First-principles data

Formula & Space group & Case & Method & Remark & Substitution energy [eV] \\
\hline
Cu$_{4}$CaP$_{2}$ & R-3m & Co atom occupying a Cu lattice site (Co$_{Cu}$) (6-fold site), substitution level 1/16 & r²SCAN+rVV10 & - & 0.51 \\
Pt$_{3}$Rh & P4/mmm & Pd atom occupying a Pt lattice site (Pd$_{Pt}$) (site 1 of 2), +2.4% biaxial strain in the (001) plane, 1/24 doping & DFT-LDA & doubtful: it includes the strain energy of another functional's geometry & 0.04 \\
SnCoTi & Pnma & Pb atom occupying a Sn lattice site (Pb$_{Sn}$), substitution level 1/8 & PET-OMAD-S (machine-learned potential) & - & 0.87 \\
Mg9Si5 & P63/m & Pb substituting for Mg (4-fold site), 1 in 18 & r2SCAN meta-GGA & - & 1.57 \\
BaCa2MgSi2O8 & P-3 & Ga substituting for Si, 1 in 6 & DFT (PBEsol) & - & 6.09 \\
Y2ScAg & P4/mmm & Cd substituting for Sc, 1 in 8 & MACE-MPA-0 (machine-learned potential) & - & -0.74 \\
MnLi$_{2}$Br$_{5}$ & Cm & Cd atom occupying a Mn lattice site (Cd$_{Mn}$), substitution level 1/4 & r²SCAN+rVV10 & - & 1.74 \\
WC-type tantalum nitride & - & B atom occupying a N lattice site (B$_{N}$), substitution level 1/18 & DFT (PBEsol) & - & 3.18 \\